When B2 RuZr (space group Pm-3m) is calculated with PBEsol+DMFT, the maximum long-time d-shell magnetic moment in the paramagnetic phase is 0.000 Bohr magnetons, the max. instantaneous d moment is 1.470 Bohr magnetons and the mass enhancement factor is 1.066. We ran MACE-MPA-0 (machine-learned potential) on HfCoPt2 (space group P4/mmm) and found that its volume is 15.2 Å3/atom. When ScPdPtSn (space group F-43m) is calculated with r2SCAN, the volume is 17.6 Å3/atom. We ran GW (G0W0@r2SCAN) on InScGaY2N5 (space group Cm) and found that its calculated direct band gap is 2.844 eV. We ran PET-OMat-S (machine-learned potential) on CsYTl2I6 (space group R3) and found that its volume is 52.2 Å3/atom. When Co4GeSi (space group P4/mmm) is calculated with MACE-MPA-0 (machine-learned potential) (remark: without LO-TO splitting), the highest phonon wavenumber at q = 0 (without LO–TO splitting) is 368 cm⁻¹. We ran r2SCAN+D4 on Ga3AlPAs3 (space group Pmm2) (+0.5% biaxial strain in the (001) plane) and found that its low-frequency dielectric constant is 12.1. When Ti3Cu (space group Immm) is calculated with r2SCAN, the density ρ is 5.517 g/cm³, the average nearest-neighbor distance ⟨d_NN⟩ is 2.683 Å, the lattice parameter along the a axis is 3.189 Å, the b is 4.331 Å, the cell parameter along the c axis is 9.028 Å and the average of the 8 shortest interatomic distances from the Cu site is 2.685 Å. We ran PBEsol on Cu4TiTe4 (space group I-42m) (at 2 GPa) (remark: without LO-TO splitting) and found that its highest phonon wavenumber at q = 0 (without LO–TO splitting) is 291 cm⁻¹. When Cs2Pd2PtSe4 (space group Fmmm) is calculated with r2SCAN, the softest optical mode frequency at q = 0 (negative if unstable) is 45.39 cm⁻¹, the relative permittivity ε_r (electronic contribution, averaged over directions) is 6.420 and the n_avg (long-wavelength limit, mean over directions) is 2.534. We ran PBEsol on Hf2N2Se (space group Immm) and found that its volume is 17.1 Å3/atom. We ran rev-vdW-DF2 on BaCaBiBr (space group R-3m) and found that its conduction-band effective mass is 0.19 m0.